Computed values

According to r2SCAN on r2SCAN+rVV10 geometries, the adsorbed product of the step O-H* + VCl4 → O-VCl3* + HCl on hydroxylated α-cristobalite SiO₂(101) (single silanols, 4.9 OH/nm²) (θ = 0.61 nm⁻²) (remark: the product may have lower forms) has an E_vac(with adsorbate) − E_vac(without adsorbate) of 0.46 eV.
At the r2SCAN on r2SCAN+rVV10 geometries level, intact adsorbed O2 on bare Ge(100) slab with p(2×2) dimer buckling (θ = 0.78 nm⁻²) (remark: at best metastable, as a reacted form is lower) shows an E_vac(with adsorbate) − E_vac(without adsorbate) of 0.50 eV.
According to r2SCAN on r2SCAN+rVV10 geometries, intact adsorbed H2O2 on fluorinated monoclinic HfO2(-111), with 18.3 F per nm² (coverage 0.76 per nm²) (remark: the surface is metastable, as it has a lower form; a bond of the surface opens) has an E_vac(with adsorbate) − E_vac(without adsorbate) of -0.40 eV.
According to r2SCAN on r2SCAN+rVV10 geometries, intact adsorbed Zr(NMe2)4 on β-Si₃N₄(0001) slab terminated by 6.0 NH₂ and 6.0 NH per square nanometer of surface (θ = 0.67 nm⁻²) has an E_vac(with adsorbate) − E_vac(without adsorbate) of -0.04 eV.
At the r2SCAN on r2SCAN+rVV10 geometries level, the adsorbed product of the step O-WCl4* + H2O → O-WCl3(OH)* + HCl (earlier: WCl5 binds at O-H and loses Cl as HCl) on hydroxyl-terminated α-Al₂O₃(0001) at a bridging OH coverage of 15.3 nm⁻² (θ = 0.73 nm⁻²) (remark: the product may have lower forms) shows an E_vac(with adsorbate) − E_vac(without adsorbate) of 1.70 eV.
At the r2SCAN on r2SCAN+rVV10 geometries level, reacted HCOOH (split into CHO2 (with no bond to the surface) and H (on N)) on GaN(0001) with three NH₂ and one NH₃ per four outermost Ga atoms, one on each (θ = 0.95 nm⁻²) (remark: the slab has an unscreened polarization field; other products may be lower) shows an E_vac(with adsorbate) − E_vac(without adsorbate) of 0.95 eV.